{"compound": "Ru2WTa3", "space_group": "P4/mmm, No. 123", "system": "(1 0 1) face, 12.0 Å slab", "method": "HSE", "work function [eV]": 4.32}
{"compound": "PtNbSi", "space_group": "Pnma, No. 62", "system": "(1 1 0) face, 9.8 Å slab", "method": "r²SCAN", "work function [eV]": 4.43}
{"compound": "Ni2TaTiSi2", "space_group": "Amm2, No. 38", "system": "(0 1 0) face, 3.9 Å slab", "method": "LDA", "work function [eV]": 4.73}
{"compound": "NiPdSrSb2", "space_group": "P4/nmm, No. 129", "system": "(1 0 0) face, 6.8 Å slab", "method": "LDA", "work function [eV]": 3.88}